Calculated properties

In4SnSb2Se [Aem2] by HSE -> density of states within about 0.4 eV of the Fermi level 0.035 states/eV per atom